polar orthorhombic zirconium oxide, Au_i center
functional: r²SCAN with HSE06 band edges
remark: a lower state may be missing; the carriers may be the host's own; the guest may have taken a host atom's site
zero phonon line (hole capture at charge -1): 2.91 eV
relaxation energy (hole capture at charge -1): 1.42 eV
emission width at 300 K (hole capture at charge -1): 0.69 eV

2H-molybdenum(IV) sulfide in P6_3/mmc, Si_i center
functional: r²SCAN+rVV10 with HSE06 band edges
remark: a lower state may be missing
zero phonon line (hole capture at charge +1): 0.83 eV
relaxation energy (hole capture at charge +1): 0.03 eV
emission width at 300 K (hole capture at charge +1): 0.10 eV

zinc-blende carborundum, Fe_Si center
functional: HSE06
remark: this method missed its lab check on levels
zero phonon line (electron capture at charge 0): 1.22 eV
relaxation energy (electron capture at charge 0): 0.28 eV
mean phonon energy (electron capture at charge 0): 87 meV
lower bound on the Huang Rhys factor (electron capture at charge 0): 3.2
classical barrier to nonradiative capture (electron capture at charge 0): 0.79 eV
emission peak if radiative (electron capture at charge 0): 0.94 eV